{"formula": "bare W(110)", "case": "N atom (bonded to 4 W of the surface) of adsorbed atomic N, coverage 0.88 per nm²", "xc": "PBEsol ΔSCF on r2SCAN+rVV10 geometries", "remark": "not checked against measurements", "ΔE_B(N 1s) relative to N bound to 3 H in NH3(g), with the adsorbate-free work function φ added to the Fermi-referenced E_B [eV]": -3.61}
{"formula": "β-Si3N4", "sg": "P63/m", "case": "C on Si's site next to a vacancy of N, charge +1, on the N site with 3 Si at 1.73 Å, atom: N with 1 C at 1.40 Å and 2 Si at 1.82 to 1.84 Å, 1.4 Å from the defect", "xc": "r2SCAN ΔSCF", "remark": "such values missed their lab check", "N 1s XPS chemical shift vs. the equivalent site in the defect-free crystal [eV]": 1.83, "N 1s BE shift referenced to the mean over N sites in the pristine host [eV]": 1.93, "initial-state contribution to the N 1s core-level shift relative to the same site in the perfect crystal [eV]": 2.06, "ΔE_B(N 1s) due to final-state effects (vs. the same site in the pristine host) [eV]": -0.23}
{"formula": "pristine rhodium (111) substrate", "case": "N atom (in C8H24N4Ta; bonded to 2 C and Ta; N-C 1.44 Å, N-Ta 2.06 Å) of reacted Ta(NMe2)5 (split into C8H24N4Ta (on Rh) and C2H6N (on Rh)), θ = 1.01 nm⁻²", "xc": "r2SCAN ΔSCF on r2SCAN+rVV10 geometries", "remark": "not checked against measurements; other products may be lower; the hole is probably overscreened in this small cell; a charge-transfer final state, so the main line may lie higher", "N 1s CLS vs. the average over distinct N sites bonded to 2 C and Ta in gaseous pentakis(dimethylamido)tantalum(V), aligned to the vacuum level by adding the adsorbate-free slab's work function [eV]": 0.20, "final-state (screening) part of the N 1s shift (relative to N bonded to 2 C and Ta in gaseous Ta(NMe2)5, the mean over its unlike such atoms, after adding the adsorbate-free surface's work function) [eV]": -1.61}
{"formula": "amorphous SiO2 surface at a coverage of 4.1 OH per nm²", "case": "N atom (bonded to 2 C and Al, and to Si of the surface) of intact adsorbed Al(NMe2)3, θ = 0.69 nm⁻²", "xc": "HSE06 ΔSCF on r2SCAN+rVV10 geometries", "remark": "not checked against measurements; one small patch, and a learned potential made the glass; the surface is metastable, as it has a lower form; at best metastable, as a reacted form is lower", "N 1s BE shift referenced to N with 2 C and one Al as bonded neighbours in Al(NMe2)3 vapour [eV]": 0.93}
{"formula": "wurtzite gallium nitride", "case": "O_N-B_Ga, charge +1, atom: N with 1 B at 1.53 Å and 3 Ga at 2.03 Å, 1.5 Å from the defect", "xc": "r2SCAN ΔSCF", "remark": "such values missed their lab check", "N 1s BE shift vs. pristine crystal [eV]": 0.91, "initial-state contribution to the N 1s core-level shift relative to the perfect crystal [eV]": 0.84, "core-hole screening component of the nitrogen 1s XPS chemical shift vs. the defect-free crystal [eV]": 0.07}
{"formula": "bare α-Al2O3 (0001) substrate", "case": "N atom (bonded to 3 C, and to Al of the surface) of intact adsorbed NMe3, θ = 0.73 nm⁻²", "xc": "HSE06 ΔSCF on r2SCAN+rVV10 geometries", "remark": "not checked against measurements", "core-level N 1s binding-energy shift (relative to N bonded to 3 C in gaseous NMe3) [eV]": 1.30}
{"formula": "amorphous HfO2 surface at a coverage of 6.7 OH per nm²", "case": "N atom (bonded to H, N and C; donating an H bond to O) of intact adsorbed benzotriazole, θ = 0.84 nm⁻²", "xc": "r2SCAN ΔSCF on r2SCAN+rVV10 geometries", "remark": "not checked against measurements; one small patch, and a learned potential made the glass", "core-level N 1s binding-energy shift (relative to N bonded to H, C and N in gaseous benzotriazole) [eV]": -1.17, "initial-state part of the N 1s shift (relative to N bonded to H, C and N in gaseous benzotriazole) [eV]": 0.16, "final-state (screening) part of the N 1s shift (relative to N bonded to H, C and N in gaseous benzotriazole) [eV]": -1.33}
{"formula": "Si3N4 on Si(001)", "case": "N atom (bonded to 3 Si at 1.71 to 1.76 Å; 2.6 Å from the defect's centre; 0.1 Å into the amorphous Si3N4 from the interface) at an N dangling bond (backed by two Si) with O in place of the N (charge 0; 0.6 Å into the amorphous Si3N4 from the interface) in a stack", "xc": "HSE06 ΔSCF", "remark": "atoms' shifts narrowly missed their lab check; one small model of the interface", "N 1s core-level shift with respect to the mean binding energy in the interior of a-Si3N4 without the defect [eV]": -0.34}
{"formula": "Mo(110)-(2×1) with 0.5 ML of O in threefold hollow sites", "case": "N atom (in H3N2; bonded to H and N, and to 2 Mo of the surface) of the adsorbed product of the step N2H4 → NHNH2* + H* (N2H4 dissociates at a bond to H), θ = 0.89 nm⁻²", "xc": "PBEsol ΔSCF on r2SCAN+rVV10 geometries", "remark": "not checked against measurements; the product may have lower forms", "N 1s core-level shift (CLS) referenced to N with 2 H and one N as neighbors in the free N2H4 molecule, with the surface's pre-adsorption work function added [eV]": -1.46}
{"formula": "pristine ruthenium (0001) substrate", "case": "N atom (bonded to H, C and N, and to Ru of the surface) of intact adsorbed 1,2,4-triazole, θ = 0.99 nm⁻²", "xc": "PBEsol ΔSCF on r2SCAN+rVV10 geometries", "remark": "not checked against measurements", "core-level N 1s binding-energy shift (relative to N bonded to H, C and N in gaseous triazole, after adding the adsorbate-free surface's work function) [eV]": -1.81}
{"formula": "wurtzite aluminum nitride", "case": "point defect O_N, charge +1, atom: N with 4 Al at 1.87 to 1.91 Å, 3.1 Å from the defect", "xc": "PBEsol ΔSCF on r2SCAN geometries", "remark": "such values missed their lab check", "N 1s BE shift vs. pristine crystal [eV]": 0.59}
{"formula": "pristine iridium (111) substrate", "case": "N atom (bonded to 2 C and Sn, and to Ir of the surface; one of 2 alike) of intact adsorbed Sn(NMe2)4, θ = 0.98 nm⁻²", "xc": "PBEsol ΔSCF on r2SCAN+rVV10 geometries", "remark": "not checked against measurements; partly dissociated, with a bond stretched by over 18%; at best metastable, as a reacted form is lower", "vacuum-referenced N 1s binding-energy shift (using the adsorbate-free surface work function) relative to N bonded to 2 C and Sn in gaseous Sn(NMe2)4 [eV]": 0.04}
{"formula": "structural model 2 of the SiO2 film on Si3N4", "case": "N atom (bonded to 3 Si at 1.68 to 1.82 Å; 2.8 Å from the defect's centre; 6.6 Å into the amorphous Si3N4 from the interface) at an N dangling bond (backed by two Si) (charge -1; 5.1 Å into the amorphous Si3N4 from the interface) in a stack", "xc": "HSE06 ΔSCF", "remark": "atoms' shifts narrowly missed their lab check; one small model of the interface", "N 1s chemical shift relative to the same atom in the absence of the defect [eV]": -0.90}
{"formula": "bare CoSi2(111), ending in a Si-Co-Si trilayer", "case": "N atom (bonded to 2 H and N, and to Si of the surface) of intact adsorbed N2H4, coverage 0.91 per nm²", "xc": "RPBE ΔSCF on r2SCAN+rVV10 geometries", "remark": "not checked against measurements", "N 1s core-level shift (CLS) referenced to N with 2 H and one N as neighbors in the free N2H4 molecule, with the surface's pre-adsorption work function added [eV]": 0.57}
{"formula": "amorphous InGaZnO4 surface at a coverage of 6.9 OH per nm²", "case": "N atom (bonded to 2 C and Ti, and to Ga of the surface) of intact adsorbed Ti(NMe2)4, θ = 0.86 nm⁻²", "xc": "PBEsol ΔSCF on r2SCAN+rVV10 geometries", "remark": "not checked against measurements; one small patch, and a learned potential made the glass; the surface is metastable, as it has a lower form", "shift in nitrogen 1s binding energy from that of nitrogen bonded to 2 C and Ti in gaseous tetrakis(dimethylamino)titanium [eV]": 0.36}
{"formula": "clean Si(100)-p(2×2) with buckled dimers", "case": "N atom (bonded to 2 C and Sn; N-C 1.45 Å, N-Sn 2.04 Å) of intact adsorbed Sn(NMe2)4, θ = 0.85 nm⁻²", "xc": "PBEsol ΔSCF on r2SCAN+rVV10 geometries", "remark": "not checked against measurements; at best metastable, as a reacted form is lower", "N 1s core-level shift relative to N bonded to 2 C and Sn in gas-phase Sn(NMe2)4 [eV]": -0.20}